According to rev-vdW-DF2, an ordered monolayer of the phosphonic acid C7H9O3P (R-PO(OH)2 → RPO3H* + H*, R = benzyl, H* on a surface anion) on bare monoclinic HfO2(-111) (4.58 molecules per nm², 2 per cell) (remark: a proton has passed between the heads, so the equation gives their average form) has a mean number of bonds to the surface of 1.5 per molecule and a mean bond length from the molecule's O to the surface's Hf of 2.14 Å.